Simulation summary

O interstitial near the SiO2/4H-SiC(1-100) interface, depth 1.8 Å on the 4H-SiC side of interface 2, 1-C/1-Si bonded at q = +2, 3-fold Si bonded at q = -2 by DFT-HSE06 (remark: one site in one model; one charge is only metastable; includes a wider rearrangement of the stack; the defect moves or rebonds away from this site; this method missed its lab check; includes rebonding) => Franck–Condon level for +1 → 0 above the valence band top of 4H-SiC 2.38 eV, lattice relaxation energy following the vertical +1 → 0 transition 2.89 eV, ΔQ (+1/0) 8.7 amu^½ Å